First-principles data

[DFT (PBEsol)] TiSi2O6 [Cc, no. 9]: energy of mixing from SiO2 and TiO2 in the C2/c structure = 11.36 meV/atom